First-principles data

| crystal | space group | case | functional | remark | surface energy [J/m²] | experiment |
|---|---|---|---|---|---|---|
| Ti3Cu2Ga | P4/mmm | (110) surface, 7.9 Å film | DFT (LDA) | doubtful: it includes the strain energy of another functional's geometry | 2.03 | - |
| Zr₃Ta₂C₅ (zirconium tantalum carbide) | C2/m, #12 | (100) slab, 14.0 Å thick film | r2SCAN+SOC | doubtful: it includes the strain energy of another functional's geometry | 4.22 | - |
| Ti-In compound TiIn₂ | Cmmm, #65 | (100) slab, 6.3 Å thick film | r2SCAN+SOC | doubtful: it includes the strain energy of another functional's geometry | 1.06 | - |
| Mo-Pd compound MoPd₂ | Cmcm, #63 | (100) slab, 4.1 Å thick film | DFT (r2SCAN) | - | 2.33 | - |
| (100)-oriented Ni₂SeTe₂ surface | P-1, #2 | 10.9 Å thick film | HSEsol | doubtful: it includes the strain energy of another functional's geometry | 0.27 | - |
| La₄GaSb (lanthanum gallium antimonide) | C2/c, #15 | (100) slab, 12.3 Å thick film | DFT-PBEsol | - | 1.06 | - |
| YGaSe₂ (yttrium gallium selenide) | R-3m, #166 | (11-20) slab, 8.1 Å thick film | DFT-PBEsol | - | 0.67 | - |
| Rh-In compound RhIn₂ | P-62m, #189 | (10-10) slab, 19.2 Å thick film | DFT (r2SCAN) | - | 1.02 | - |
| Rh-Pt-Ga compound Rh₄PtGa₅ | P4/mmm, #123 | (110) slab, 8.3 Å thick film | hybrid DFT (HSE06) | doubtful: it includes the strain energy of another functional's geometry | 1.43 | - |
| Fe-Co-Ni compound Fe₂Co₂Ni | R3m, #160 | (11-20) slab, 3.7 Å thick film | hybrid DFT (HSE06) | doubtful: it includes the strain energy of another functional's geometry | 1.92 | - |
| (010)-oriented Ba₂PdPH surface | P2₁/m, #11 | 6.6 Å thick film | DFT-PBEsol | - | 0.61 | - |
| Mg-La-Au-Zn compound MgLaAu₄Zn₂ | R-3m, #166 | (10-10) slab, 6.4 Å thick film | PET-MAD-S 1.6 (machine-learned potential) | - | 1.10 | - |
| (100)-oriented Ba₂Y₂Ge₂O surface | I4/mmm, #139 | 11.6 Å thick film | optB88-vdW | doubtful: it includes the strain energy of another functional's geometry | 1.19 | - |
| K₂LiGaAs₂ (potassium lithium gallium arsenide) | Cmce, #64 | (110) slab, 14.4 Å thick film | hybrid DFT (HSE06) | - | 0.42 | - |
| Y-Pd-Al compound Y₅PdAl₄ | P4/mmm, #123 | (110) slab, 10.0 Å thick film | vdW-DF2 | doubtful: it includes the strain energy of another functional's geometry | 0.95 | - |
| Au-Al compound Au₄Al | I4/m, #87 | (001) slab, 9.5 Å thick film | EAM (force field) | - | 1.12 | - |
| Mg-Ag-Cu compound Mg₄AgCu | I422, #97 | (100) slab, 13.0 Å thick film | DFT (LDA) | doubtful: it includes the strain energy of another functional's geometry | 1.13 | - |
| (11-20)-oriented HfZrSbAs surface | P-6m2, #187 | 5.8 Å thick film | PET-OMat-S (machine-learned potential) | - | 1.31 | - |
| (311)-oriented bcc Cr surface | - | 11.5 Å thick film | ADP (force field) | - | 2.35 | Cr (Im-3m): mean surface energy 2.3 J/m² (solid-vapor, at the melting point) |
| Ir-Co-Ga compound Ir₆CoGa₅ | Immm, #71 | (001) slab, 19.1 Å thick film | DFT-PBEsol | - | 1.52 | - |
| Cs2AgIrCl6 | Fm-3m | (110) surface, 14.2 Å film | DFT (r2SCAN) | - | 0.29 | - |
| (100)-oriented UBC surface | Cmcm, #63 | 5.4 Å thick film | DFT (r2SCAN) | - | 2.88 | - |
| Ta-Co compound TaCo | P6₃/mmc, #194 | (10-10) slab, 12.9 Å thick film | DFT (r2SCAN) | - | 3.09 | - |
| Ba2Sc2Sb2P | I4/mmm | (100) surface, 12.3 Å film | r2SCAN+SOC | doubtful: it includes the strain energy of another functional's geometry | 0.66 | - |
| Ga₄AlAs₅ (gallium aluminum arsenide) | Imm2, #44 | (100) slab, 4.0 Å thick film | MACE-MPA-0 (machine-learned potential) | - | 0.55 | - |
| Ba₂CuN₂ (barium copper nitride) | I4/mmm, #139 | (100) slab, 6.0 Å thick film | hybrid DFT (HSE06) | doubtful: it includes the strain energy of another functional's geometry | 0.86 | - |
| CaLa2ZrO6 | R-3 | (11-20) surface, 6.0 Å film | hybrid DFT (HSE06) | - | 0.85 | - |
| Au-Ag compound AuAg | Pmma, #51 | (100) slab, 11.9 Å thick film | rev-vdW-DF2 | doubtful: it includes the strain energy of another functional's geometry | 1.02 | - |
| ScRuNiSi2 | I-4m2 | (100) surface, 5.8 Å film | SevenNet-0 (machine-learned potential) | - | 1.65 | - |
| Rb2PdH4 | P42/mnm | (100) surface, 5.8 Å film | HISS | doubtful: it includes the strain energy of another functional's geometry | 0.19 | - |
| Fe-Co-Pt compound Fe₂CoPt₃ | P2/m, #10 | (001) slab, 13.0 Å thick film | hybrid DFT (HSE06) | doubtful: it includes the strain energy of another functional's geometry | 1.72 | - |
| Hf-Zr-Bi compound HfZrBi | Pnma, #62 | (001) slab, 14.2 Å thick film | SevenNet-l3i5 (machine-learned potential) | - | 0.99 | - |